Calculated properties

In6GaN2As5 (space group R3m) by PBEsol -> volume 23 Å³/atom
ScAlTe2H2 (space group Pmm2), under 4 GPa pressure by vdW-DF-cx -> density of states N(E) averaged over approximately E_F ± 0.2 eV 0.194 states/eV per atom
SmNiFeSn2 (space group I-4m2) by PBEsol -> volume 20 Å³/atom
BaSrTi2O6 (space group P4/mmm), +2% uniaxial strain along [110] by PBE -> strain energy 3.303 meV per atom, uniaxial normal stress (compression negative) 4.292 GPa